Computed values

trigonal Mg2ZnPb3Se3Te3 (P31m, #157) by HISS -> calculated minimum vertical band gap 1.773 eV, harmonic mean of the directional hole effective masses 0.485 m₀, modulus of rigidity (Hill average) 16.94 GPa, aggregate Young's modulus Y (VRH) 44.29 GPa, ν_VRH 0.308, vL (polycrystal) 3.162 km s⁻¹